{"compound": "Hf2ZrMoC4", "space_group": "C2/m", "system": "(010) surface, 8.1 Å film", "method": "DFT (PBE)", "calculated E_gap [eV]": 0.00}
{"compound": "ZrO2", "space_group": "Pca21", "system": "neutral Zr vacancy, 24-atom cell, O-rich", "method": "DFT (r2SCAN)", "remark": "doubtful: it includes the strain energy of another functional's geometry", "formation energy [eV]": 5.90}
{"compound": "Ag2KAsO4", "space_group": "#121", "system": "(100)-oriented surface, 14.7 Å slab", "method": "DFT (r2SCAN)", "ionization potential (IP) [eV]": 5.45}
{"compound": "GeSb2Te4", "space_group": "#160", "system": "neutral interstitial oxygen atom (O_i), 28-atom supercell", "method": "rev-vdW-DF2", "largest displacement magnitude among host-lattice atoms [Å]": 0.526}
{"compound": "diamond-cubic Ge", "space_group": "Fd-3m", "system": "(111) surface, 19.7 Å film, hydrogen-capped", "method": "DFT (PBEsol)", "ionization potential (IP) [eV]": 4.33}
{"compound": "CrSi2", "space_group": "#139", "system": "(110)-oriented surface, 6.5 Å slab", "method": "DFT (PBE)", "remark": "doubtful: it includes the strain energy of another functional's geometry", "surface formation energy [J/m2]": 1.98}
{"compound": "β-TaNO", "system": "(001)-oriented surface, 7.7 Å slab", "method": "PBE0@PBE", "E_vac − E_CBM [eV]": 4.14}
{"compound": "hcp Lu", "method": "PBE+SOC", "DOS within ~0.2 eV of EF [states/eV per atom]": 1.738, "mean carrier speed at the Fermi energy [10⁵ m/s]": 2.824}
{"compound": "Pb3SnTeSSe2", "system": "two-dimensional (2D) nanosheet", "method": "DFT-LDA", "calculated E_gap [eV]": 1.04}
{"compound": "Co2SrAs2", "space_group": "#139", "system": "(101)-oriented surface, 3.7 Å slab", "method": "DFT (PBE)", "electron work function [eV]": 4.40}
{"compound": "ZnMg4O5", "space_group": "#166", "system": "gallium at the zinc position (Ga_Zn), 1 in every 4 substituted", "method": "DFT (PBE)", "lattice parameter along the a axis [Å]": 3.032, "cell parameter along the c axis [Å]": 37.13, "average distance from the impurity site to the 6 nearest atoms [Å]": 2.167, "ΔV/V (per-atom volumes) [%]": 1.279}
{"compound": "Ga6P3As2Sb", "space_group": "#156", "system": "iron at the gallium position (Fe_Ga) (next to 3 As and 1 P), x_Fe = 16.7%", "method": "DFT (PBE)", "lattice parameter along the a axis [Å]": 3.977, "cell parameter along the c axis [Å]": 19.87, "average distance from the impurity site to the 4 nearest atoms [Å]": 2.391, "ΔV/V (per-atom volumes) [%]": -2.444}